Simulation summary

According to PET-OMAD-S (machine-learned potential), In2NP (space group P3m1) has a min. optical phonon freq. at Γ (imag. as negative) of 30.06 1/cm.
According to PET-MAD-S 1.6 (machine-learned potential), TlNaAg$_{2}$Se$_{2}$ (space group P$\bar{3}$m1) has a min. optical phonon freq. at Γ (imag. as negative) of 11.04 1/cm.
At the r2SCAN level, Hf$_{5}$ZrO$_{6}$ (space group P$\bar{6}$) (shear strain of +4.5% between the [1$\bar{1}$00] and [0001] directions) shows a min. optical phonon freq. at Γ (imag. as negative) of 128.5 1/cm.
According to LDA, PbSiS2Se2 (space group C2) (remark: doubtful: it relaxed to a cell whose proportions differ from the given one's by over 8%) has a min. optical phonon freq. at Γ (imag. as negative) of 34.28 1/cm.